Computed values

HSE06 predicts that strontium manganese palladium oxide (Sr4MnPdO6) [No. 12] (remark: doubtful: the cell and its end members may not have kept one structure) has a mixing energy relative to Sr2MnO3 and Sr2PdO3 in the Immm structure of -11.70 meV per atom.